{"formula": "Cu3Au-type ZrIr3", "xc": "PET-OMat-S (machine-learned potential)", "remark": "without LO-TO splitting", "highest-frequency Γ mode without LO–TO splitting [cm^-1]": 199}
{"formula": "LaPTe3", "sg": "P21/m, no. 11", "xc": "MACE-MPA-0 (machine-learned potential)", "remark": "doubtful: it relaxed to a cell whose proportions differ from the given one's by over 8%; without LO-TO splitting", "highest-frequency Γ mode without LO–TO splitting [cm^-1]": 269}
{"formula": "rock-salt titanium nitride", "case": "+0.5% axial strain in the [110] direction", "xc": "PBEsol", "remark": "without LO-TO splitting", "highest-frequency Γ mode without LO–TO splitting [cm^-1]": 538}
{"formula": "ordered AlP0.5As0.5", "sg": "R3m, no. 160", "case": "+1.2% (0001) biaxial strain", "xc": "PBEsol", "remark": "without LO-TO splitting", "highest-frequency Γ mode without LO–TO splitting [cm^-1]": 412}